Simulation summary

PBEsol run on V₄C₂SSe (P-6m2) (remark: without LO-TO splitting) finished: highest zone-center phonon frequency = 680 cm-1
PBEsol run on NaAgIn₂S₂Te₂ (C2) (remark: doubtful) finished: static dielectric constant = 11.4
PBEsol run on Sc₂HfGa (P4/mmm) finished: elastic Debye temperature = 333.6 K
PBEsol+DMFT run on NiMo₃Se₈ (R-3) finished: largest lasting moment of a d shell in the paramagnet = 1.422 μB, largest instantaneous moment of a d shell = 2.210 μB
BLYP run on BaPtZn₂Si (I4mm) finished: computed band gap = 0.00 eV
HSE06 run on ordered Na₀.₅Rb₀.₅Au (P4/mmm) (remark: doubtful: it includes the strain energy of another functional's geometry) finished: formation energy = -0.17 eV/atom
EAM (force field) run on Pt₂AgAu (P2/m), +1% biaxial strain in the (001) plane finished: lowest optical phonon at the zone centre (negative if imaginary) = 52.34 cm⁻¹
PBEsol run on ZrAu (Cmcm) finished: computed band gap = 0.00 eV